Simulation summary

reaction of [Ru(H₂O)₆]²⁺ with C₂H₄NO₂⁻ in water to give [Ru(C₂H₄NO₂)(H₂O)₄]⁺ and 2 H₂O, ligand, in any protonation state: glycinate by DLPNO-CCSD(T)/CBS//B3LYP-D4 plus ωB97M-V/SMD solvation with no outer waters (remark: the same calculation in ωB97M-V/SMD missed its lab check; the method's mean absolute error on like measurements is 9.5 log units) => log10 of the binding constant at 25 °C 20.7